Computed values

## MeCp-precovered Ru(0001) (1.9 ligands/nm²) with adsorbed HCO, 1.59 nm² cell
RPBE//rev-vdW-DF2 results
remark: the same calculation in rev-vdW-DF2 missed its lab check on clean surfaces; an adsorbed state may be short-lived
formation energy (against CH4(g), H2O(g) and H2(g)): 1.81 eV

## amorphous In-Zn oxide (In:Zn = 5:1), In atom (with a share of the trapped electrons; neighbours O at 2.13, 2.25, 2.26 and 2.40 Å; nearest metal In at 2.89 Å; 1.94 Å from the defect) at an O vacancy with one H 3.7 Å away (charge -1; as H on metal; the missing O was bonded to 3 In; the metals nearest to the vacant site are In at 1.9 Å, In at 2.0 Å, In at 2.4 Å, In at 2.7 Å and Zn at 4.0 Å)
r2SCAN meta-GGA results
remark: a learned potential made the glass; the structure isn't a minimum in HSE06; it may ionize in a larger cell; metals trap two of the electrons, and in HSE06 such forms are almost never as stable as charge +1
gain of s electrons in the atom's sphere (relative to the same atom without the defect): 0.17